rev-vdW-DF2//r2SCAN+rVV10 predicts that the reaction PH3(g) + H* → PH2* + H2(g) (exchange with a surface group; the two bonds swap partners) at a surface Ge atom next to Ge on H-covered Si(001)-2×1 (2.36 nm² cell) (remark: not checked against measurements) has an adsorption energy before reaction (negative if bound) of -0.20 eV, a reaction energy from separated reactants to separated products of -0.36 eV, a ΔE_rxn from the separated reactants to the adsorbed products, prior to desorption of -0.40 eV and an energy cost of desorbing the gaseous product from the surface of 0.05 eV.
r2SCAN on HSE06 geometries predicts that B on C's site next to interstitial O in 4H-SiC [P63mc] (4H polytype, charge +2, spin 1/2, on the quasi-cubic site of C, about Cs symmetry, nucleus: C with 4 Si at 1.86 to 1.91 Å, 3.13 Å from the atom with the most spin, mean of 2 alike) (remark: in a test radical the isotropic part was over 25% off the all-electron value) has an isotropic ¹³C hyperfine coupling constant of 7.77 MHz and a ¹³C anisotropic hyperfine parameter b (A∥ = a + 2b) of 4.25 MHz.